First-principles data

HfTi₂Fe₂Rh₃Sn₃ (space group Imm2) by r²SCAN → volume 16.6 Å³ per atom